Simulation summary

At the HSE06 (partly with r²SCAN force constants) + T-matrix level, the C_{O} defect in bixbyite diindium trioxide (+4 charge state, C relaxes to an interstitial-like position next to the vacated site) (remark: not checked against measurements; the defect's scattering is probably a little low; a charged defect's resonance can depend on the cell's size; the change in the bonds probably reaches beyond the atoms calculated; rough, as an atom is too loosely held to be harmonic) shows a first (lowest) phonon-scattering resonance frequency, from phase shifts, whether sharp or broad of 2.3 THz. According to r²SCAN + T-matrix, the Coᵢ defect in gallium monoarsenide (GaAs) (+1 charge state with 2 unpaired e⁻) (remark: not checked against measurements; the defect's scattering is probably a little low; a charged defect's resonance can depend on the cell's size; leaves out scattering by the defect's spin or reorientation) has a first (lowest) phonon-scattering resonance frequency, from phase shifts, whether sharp or broad of 3.5 THz. At the HSE06 (partly with r²SCAN force constants) + T-matrix level, the I_{Ge} defect in germanium (Ge) (net charge +1 e) (remark: not checked against measurements; rough, as its electronic state depends on the k-points; the force constants are rough) shows a first (lowest) phonon-scattering resonance frequency, from phase shifts, whether sharp or broad of 1.5 THz. At the PBEsol (partly with r²SCAN force constants) + T-matrix level, Ta on Si's site in 4H-SiC (P63mc) (4H polytype, quasi-cubic (k) Si site, charge +1) (remark: not checked against measurements; the defect's scattering is probably a little low; a charged defect's resonance can depend on the cell's size; from a small supercell, whose images affect the defect strongly) shows a first (lowest) phonon-scattering resonance frequency, from phase shifts, whether sharp or broad of 3.4 THz. At the HSE06 (partly with r²SCAN force constants) + T-matrix level, the P_{Al} defect in aluminium arsenide (AlAs) (charge-neutral) (remark: not checked against measurements; from a small supercell, whose images affect the defect strongly; the force constants are rough) shows a first (lowest) phonon-scattering resonance frequency, from phase shifts, whether sharp or broad of 1.8 THz. At the PBEsol (partly with r²SCAN force constants) + T-matrix level, La on Al's site in wurtzite AlN (P63mc) (neutral) (remark: not checked against measurements; from a small supercell, whose images affect the defect strongly) shows a first (lowest) phonon-scattering resonance frequency, from phase shifts, whether sharp or broad of 2.6 THz. According to r²SCAN + T-matrix, gallium vacancies in β-gallium sesquioxide (octahedrally coordinated Ga site, q = -3) (remark: not checked against measurements; the defect's scattering is probably a little low; a charged defect's resonance can depend on the cell's size; a lower structure may have been missed; this charge state may not be the stable one) has a first (lowest) phonon-scattering resonance frequency, from phase shifts, whether sharp or broad of 3.1 THz. According to PBEsol (partly with r²SCAN force constants) + T-matrix, the La_{Ga} defect in IGZO (ZnInGaO₄) (R3m) (ordered approximant, zero net defect charge) (remark: not checked against measurements; the real, disordered material conducts heat much less well) has a first (lowest) phonon-scattering resonance frequency, from phase shifts, whether sharp or broad of 1.9 THz. According to r²SCAN + T-matrix, the Be_{Al} defect in alpha-aluminum(III) oxide (R3̄c) (charge state -1, Be relaxed off-center) (remark: not checked against measurements; the defect's scattering is probably a little low; a charged defect's resonance can depend on the cell's size) has a first (lowest) phonon-scattering resonance frequency, from phase shifts, whether sharp or broad of 6.9 THz. At the HSE06 (partly with r²SCAN force constants) + T-matrix level, the Er_{Ga} defect in gallium mononitride (GaN) (charge-neutral) (remark: not checked against measurements; from a small supercell, whose images affect the defect strongly) shows a first (lowest) phonon-scattering resonance frequency, from phase shifts, whether sharp or broad of 2.7 THz.